Computed values

According to r2SCAN meta-GGA, an O atom (bonded to 4 In; to 3 In and 1 Zn without the defect; 2.35 Å from the defect) at an O vacancy with one H 2.6 Å away (charge -1; as H on metal; the missing O was bonded to 3 In and 1 Zn; the metals nearest to the vacant site are Ga at 1.7 Å, In at 1.7 Å, In at 2.5 Å, In at 2.9 Å and Zn at 3.2 Å) in amorphous In-Ga-Zn oxide (In:Ga:Zn = 4:1:1) (remark: not checked against measurements; a learned potential made the glass; metals trap two of the electrons, and in HSE06 such forms are almost never as stable as charge +1; without the cell's charged background, about 0.2 eV higher per unit of positive charge; with the core hole its sign may differ) has an initial-state O 1s binding-energy shift (relative to its element's mean in the defect-free film) of -0.14 eV and an initial-state O 1s binding-energy shift (relative to the same atom without the defect) of -0.21 eV.

According to ωB97M-V/SMD//B3LYP-D4, Si–O bond rupture in the Si(NH2)(OH)2-OSiH3 cluster model of silicon oxynitride on acid hydrolysis by H3O⁺ in aqueous medium (3 additional explicit water molecules, 1 M etchant, associative mechanism) (remark: this method missed its lab check) has a Gibbs energy of the third transition state relative to the separated reactants (H transfer, 25 °C) of 10.4 kJ/mol.

According to HSE06 ΔSCF on r2SCAN geometries, an In atom (with a share of the trapped electrons; neighbours O at 2.20, 2.31, 2.38 and 2.39 Å; nearest metal Zn at 2.74 Å; 3.99 Å from the defect) at interstitial H (charge -1; as a hydroxyl; nearest metals Zn at 2.5 Å, Ga at 2.5 Å, Ga at 2.6 Å, Zn at 2.9 Å and Ga at 3.1 Å) in amorphous multicomponent oxide with In, Ga and Zn cations in a mole ratio of 1:2:1 (remark: not checked against measurements; a learned potential made the glass; it may ionize in a larger cell; metals trap two of the electrons, and in HSE06 such forms are almost never as stable as charge +1; includes a lasting rearrangement of the glass; without the cell's charged background, about 0.2 eV higher per unit of positive charge) has a core-level In 3d binding-energy shift (relative to its element's mean in the defect-free film) of -0.84 eV.

At the HSE06-D3//r2SCAN+rVV10 level, Hf(NEtMe)4 adsorbed on hydroxylated monoclinic HfO2(-111), with 2.3 terminal OH, 2.3 bridging OH and 2.3 H2O per nm² (not dissociated, surface concentration 0.76E14 cm-2) (remark: not checked against measurements; at best metastable, as a reacted form is lower in r2SCAN+rVV10; a bond of the surface opens) shows an adsorption energy (negative if bound) of -1.54 eV.

At the HISS level, a normal Si-Si bond near the interface between SiO2 and Si0.75Ge0.25(001) strained to the Si lattice constant (at a depth of 1.5 Å in the Si0.75Ge0.25 from interface 1, with 1 O + 3 Si as nearest neighbors) (remark: one site in one model; shallow levels aren't counted) shows a stable charge across the gap of Si0.75Ge0.25 of 0.00 e.

According to G0W0@ωB97X-D3(BJ)//ωB97X-D3(BJ), gaseous Ir(EtCp)(C2H4) (name: (ethylcyclopentadienyl)(ethylene)iridium) (remark: not checked against measurements) has a binding energy of occupied level 1 (counted from the highest, with levels of like energy grouped) of 7.0 eV, a binding energy of occupied level 2 (counted from the highest, with levels of like energy grouped) of 7.6 eV, a binding energy of occupied level 3 (counted from the highest, with levels of like energy grouped) of 8.2 eV, a binding energy of occupied level 4 (counted from the highest, with levels of like energy grouped) of 9.6 eV, a binding energy of occupied level 5 (counted from the highest, with levels of like energy grouped) of 10.4 eV and a binding energy of occupied level 6 (counted from the highest, with levels of like energy grouped) of 12.1 eV.

At the PBEsol on HSE06 geometries level, a Hf dopant on an Al site (HfAl) in w-AlN (charge -1, spin 1, about Cs symmetry, nucleus: Al with 4 N at 1.87 to 1.91 Å, 3.35 Å from the atom with the most spin) (remark: the ground state is unsure; the isotropic part lacks core polarization) shows an isotropic ²⁷Al hyperfine coupling a of 20.3 MHz and an axial ²⁷Al hyperfine coupling b (A∥ = a + 2b) of 0.88 MHz.

At the DFT (PBEsol) level, the band of the antisymmetric Si-O stretch of O bonded to two Si (the higher in wavenumber of 2 such; one mode per cell) at the reacting site after the step O-H* + O-Si(nPr)Cl2* → (O)2Si(nPr)Cl* + HCl (earlier: Si(nPr)Cl3 binds at O-H and loses Cl as HCl) on amorphous SiO2 with 4.1 OH/nm² (lateral cell size 1.5 nm²) (remark: not checked against measurements; one small patch, and a learned potential made the glass; the product may have lower forms) shows an infrared intensity (per cell, field normal to the surface) of 180 km/mol.

According to PBEsol ΔSCF on r2SCAN+rVV10 geometries, a C atom (in C2H5OZn; bonded to 3 H and C) of the adsorbed product of the step O-ZnEt* + H2O2 → O-Zn(OEt)* + H2O (earlier: ZnEt2 binds at O-H and loses Et as C2H6) on hydroxylated (0001) surface of wurtzite ZnO with 5.6 bridging OH groups per nm² (adsorption density 0.92 nm⁻²) (remark: not checked against measurements; the slab has an unscreened polarization field; the product may have lower forms) has a core-level C 1s binding-energy shift (relative to C bonded to 3 H and C in gaseous ZnEt2) of -2.20 eV.

According to PBEsol on r2SCAN+rVV10 geometries, the Ruddlesden-Popper phase Sr4Ti3O10 with 2 K-for-Sr and 2 Ta-for-Ti substitutions per 2 formula units (lowest-energy arrangement found, stress-free, space group C2, axes of the ideal Ruddlesden-Popper cell with a ≤ b) (remark: not checked against measurements; the Ruddlesden-Popper cell can't hold tilts that may lower it) has a mean Born effective charge of K along a of 1.11 e, a mean Born effective charge of K along b of 1.11 e, a mean Born effective charge of K along c of 1.51 e, a mean Born effective charge of Sr along a of 2.50 e, a mean Born effective charge of Sr along b of 2.50 e and a mean Born effective charge of Sr along c of 2.55 e.

According to r2SCAN meta-GGA, B in an interstitial position (B_i) in Pd2Si in #189 (most stable position, B coordination: 2 Si + 3 Pd) has a vibrational energy ħω of B in the fixed host (lowest of three modes) of 51 meV, a vibrational energy ħω of B in the fixed host (middle of three modes) of 51 meV and a vibrational energy ħω of B in the fixed host (highest of three modes) of 66 meV.

At the r2SCAN meta-GGA level, an O atom (bonded to 3 Ga; 2.64 Å from the defect) at interstitial H (charge -1; as H on metal; nearest metals Ga at 1.6 Å, Zn at 1.9 Å, Ga at 3.0 Å, Ga at 3.2 Å and Ga at 3.2 Å) in amorphous Ga-Zn oxide (Ga:Zn = 5:1) (remark: such values missed their lab check; a learned potential made the glass; usually not the lowest form at this charge) shows a quadrupole coupling C_Q of ¹⁷O of 5.86 MHz and a field-gradient asymmetry η of 0.38.

According to RPBE, interfacial Mo at coincident Ru(0001)/w-AlN(000-1) (N-terminated) (1 solute per 0.76 nm², 4:3 surface unit cell match, twist angle 30°, AlN strain 0.5% and 0.5%) (remark: the same calculation in r2SCAN missed its lab check; an idealized interface, with no sites tried inside the AlN) has a Rice-Wang change in the work of separation per solute atom (negative if embrittling) (solute on the Ru fracture surface) of 0.24 eV.

According to DFT-LDA, a two-layer WSSe stack with atomic planes Se, W, S, S, W, Se from bottom to top, under interlayer sliding from AbA BcB into AbA CaC stacking (P = 1 GPa along the layer normal, ABC notation starting at the bottom, uppercase for anion sites) (remark: not checked against measurements) has an energy of a shear domain wall (Frenkel-Kontorova model) of 1.305 eV/nm, an energy of a tensile domain wall (Frenkel-Kontorova model) of 2.048 eV/nm and a width of a tensile domain wall (Frenkel-Kontorova model) of 5.06 nm.

According to r2SCAN meta-GGA, a Zn atom (bonded to 4 O; 2.65 Å from the defect) at interstitial H (charge -1; as a hydroxyl; nearest metals Zn at 2.6 Å, In at 2.6 Å, Ga at 2.6 Å, Zn at 2.6 Å and Ga at 2.7 Å) in amorphous multicomponent oxide with In, Ga and Zn cations in a mole ratio of 5:1:3 (remark: not checked against measurements; a learned potential made the glass; it may ionize in a larger cell; metals trap two of the electrons, and in HSE06 such forms are almost never as stable as charge +1; includes a lasting rearrangement of the glass; without the cell's charged background, about 0.2 eV higher per unit of positive charge; with the core hole its sign may differ) has an initial-state Zn 1s binding-energy shift (relative to its element's mean in the defect-free film) of 0.11 eV and an initial-state Zn 1s binding-energy shift (relative to the same atom without the defect) of -0.36 eV.

At the DFT (PBEsol) level, polar orthorhombic (Pca21) Hf0.5Zr0.5O2 with Al on 3.12% of the cation sites and H on 1.56% of the anion sites (zero external stress, one Zr16Hf15AlO63H SQS supercell, one domain, index 1 for the long axis and 3 for the polar axis, pointing along P relative to fluorite) (remark: not checked against measurements) shows an elastic constant C44 of 85 GPa, an elastic constant C55 of 84 GPa and an elastic constant C66 of 123 GPa.

According to LAK on r2SCAN geometries, an O atom (bonded to 4 In; 2.32 Å from the defect) at interstitial H (charge +1; as a hydroxyl; nearest metals In at 2.3 Å, In at 2.5 Å, In at 2.8 Å, In at 2.8 Å and In at 2.8 Å) in In-Ga-O in the amorphous phase (In:Ga at. ratio 2:1) (remark: such values missed their lab check; a learned potential made the glass) has a quadrupole coupling C_Q of ¹⁷O of -2.43 MHz.

According to r2SCAN+rVV10, the band of the antisymmetric C-H stretch of CH3 bonded to C (2 modes per cell) at the reacting site after the step EtSH → SEt* + H* (EtSH dissociates at a bond to H) on clean W(110) (lateral cell size 1.1 nm²) (remark: such values missed their lab check in r2SCAN+rVV10; the product may have lower forms) has a harmonic wavenumber (intensity-weighted mean) of 3093 cm-1, an anharmonic wavenumber (Morse estimate) of 2965 cm-1 and a harmonic wavenumber with D in place of H of 2291 cm-1.

According to HSE06 hybrid DFT, Al on Hf's site next to Ga on Hf's site in HfZrO4 in Pc (polar orthorhombic phase, Hf and Zr in alternate (001) planes, charge -1, spin 1/2, about C1 symmetry, nucleus: Zr with 7 O at 2.05 to 2.34 Å, 3.5 Å from the atom with the most spin) (remark: this charge is never the stable one; the isotropic part lacks core polarization) has an axial ⁹¹Zr hyperfine coupling b (A∥ = a + 2b) of -0.34 MHz.

At the binary-encounter-Bethe (BEB) theory on G0W0 levels//ωB97X-D3(BJ) level, gaseous Mo(NtBu)Cl2 (name: (tert-butylimido)dichloromolybdenum) (remark: not checked against measurements) shows an electron-impact ionization rate coefficient (Maxwellian electrons, kT = 2 eV) of 6.4e-16 m³/s, an electron-impact ionization rate coefficient (Maxwellian electrons, kT = 3 eV) of 5.3e-15 m³/s, an electron-impact ionization rate coefficient (Maxwellian electrons, kT = 5 eV) of 3.5e-14 m³/s and an electron-impact ionization rate coefficient (Maxwellian electrons, kT = 10 eV) of 1.8e-13 m³/s.

According to PBEsol ΔSCF on HSE06 geometries, an O atom (bonded to 1 Si at 1.62 Å and 1 Hf at 1.98 Å with an angle of 130°; 2.4 Å from the defect's centre; 1.5 Å into the amorphous SiO2 from the interface) at interstitial H (charge -1; 1.5 Å into the amorphous SiO2 from the interface) in a stack of a-HfO2-coated a-SiO2 (remark: atoms' shifts narrowly missed their lab check; one small model of the interface; includes this model's interface dipole) has a core-level O 1s binding-energy shift (relative to the mean line inside the amorphous HfO2 without the defect) of -0.31 eV, an initial-state part of the O 1s shift (relative to the mean line inside the amorphous HfO2 without the defect) of -1.05 eV and a final-state (screening) part of the O 1s shift (relative to the mean line inside the amorphous HfO2 without the defect) of 0.74 eV.

At the HSE06 hybrid DFT level, a Bi dopant on a W site (BiW) in WO3 in #14 (remark: not checked against measurements) shows a highest stable charge of 3 e and a lowest stable charge of -3 e.

At the HSE06 hybrid DFT level, a Se dopant on an As site (SeAs) in InAl3As4 in #215 (ordered alloy, chemical potentials referenced to the elemental phases) (remark: not checked against measurements) shows a formation energy with Fermi level in mid gap of -0.28 eV, a most stable charge with Fermi level in mid gap of 1 e and a formation energy with Fermi level at valence band top (charge +1) of -1.35 eV.

According to RPBE//rev-vdW-DF2, the reaction Al(N(CH3)2)3* → Al(N(CH3)2)2* + N(CH3)2* on Al/Ni-terminated NiAl(110) precovered with 3.0 (EtCp) per nm² (simulation cell of 1.64 nm² in the surface plane) (remark: the layer rearranges into a higher form than its reference, and a lower one may exist; it binds differently on the clean surface) has an energy of the transition state less that on the clean surface, both relative to the gas of 4.12 eV.